Computed values

With r2SCAN+rVV10, we obtain for a free-standing (211) film of 5 cation layers cut from antipolar orthorhombic (Pbca) Hf0.5Zr0.5O2 (indexed on a 10.0 × 5.2 × 5.1 Å cell, Hf and Zr in alternate planes, in-plane lattice relaxed, with areas as cut, bare) (remark: not checked against measurements; the k-mesh can miss a band edge) an EA (bulk band edge, higher-vacuum-level surface) of 3.05 eV and an electron affinity measured from the bulk E_C to the lower of the two surface vacuum levels of 2.99 eV.